Simulation summary

| compound | symmetry | case | method | remark | result |
|---|---|---|---|---|---|
| PdTeI | P4<sub>2</sub>/mmc, No. 131 | r2SCAN-relaxed structure | LAK + Boltzmann transport with a constant relaxation time | the same calculation in r2SCAN missed its lab check on Hall coefficients for a constant mean free path; without dispersion, so weakly bound layers or chains may lie too far apart; so anisotropic that a polycrystal's value can lie far from the mean; numerically unsure, as it hardly conducts in one direction | low-field ordinary Hall constant at 295 K for a field applied along the a direction (positive if hole-like) -1.04 ×10⁻¹⁰ m³/C; weak-field ordinary Hall constant at 295 K for a c-axis field (positive if hole-like) -151 ×10⁻¹⁰ m³/C; ordinary ⟨R<sub>H</sub>⟩ (295 K, B → 0, orientation average) -50.9 ×10⁻¹⁰ m³/C |
| Sr2Cu2O5 | Pbam | r2SCAN structure, axes c < a < b | LAK + Boltzmann transport with a constant relaxation time | the same calculation in r2SCAN missed its lab check on Hall coefficients for a constant mean free path; it has a gap, or nearly one, in some functional, so may be no metal; the mean Hall coefficient's sign depends on the scattering that is assumed; so anisotropic that a polycrystal's value can lie far from the mean | low-field ordinary Hall constant at 295 K for a field applied along the a direction (positive if hole-like) -61.4 ×10⁻¹⁰ m³/C; ordinary R<sub>H</sub> at 295 K (H ∥ b, low-field limit, negative if electron-like) -34.8 ×10⁻¹⁰ m³/C; weak-field ordinary Hall constant at 295 K for a c-axis field (positive if hole-like) 50.5 ×10⁻¹⁰ m³/C; ordinary ⟨R<sub>H</sub>⟩ (295 K, B → 0, orientation average) -15.2 ×10⁻¹⁰ m³/C |
| Ta<sub>5</sub>N<sub>6</sub> | P6<sub>3</sub>/mcm, No. 193 | r2SCAN-relaxed structure | r2SCAN + Boltzmann transport with a constant relaxation time | this method missed its lab check on Hall coefficients for a constant mean free path; a component's sign depends on the scattering that is assumed | low-field ordinary Hall constant at 295 K for a field applied along the a direction (positive if hole-like) -7.85 ×10⁻¹⁰ m³/C; weak-field ordinary Hall constant at 295 K for a c-axis field (positive if hole-like) -2.18 ×10⁻¹⁰ m³/C; ordinary ⟨R<sub>H</sub>⟩ (295 K, B → 0, orientation average) -5.96 ×10⁻¹⁰ m³/C |
| ZrTi2Ni9 | R-3m | r2SCAN structure | r2SCAN + spin-orbit coupling + Boltzmann transport with a constant mean free path | the same calculation in r2SCAN missed its lab check; the mean Hall coefficient's sign depends on the scattering that is assumed; so anisotropic that a polycrystal's value can lie far from the mean | low-field ordinary Hall constant at 295 K for a field applied along the a direction (positive if hole-like) -15.8 ×10⁻¹⁰ m³/C; weak-field ordinary Hall constant at 295 K for a c-axis field (positive if hole-like) 22.1 ×10⁻¹⁰ m³/C; ordinary ⟨R<sub>H</sub>⟩ (295 K, B → 0, orientation average) -3.15 ×10⁻¹⁰ m³/C |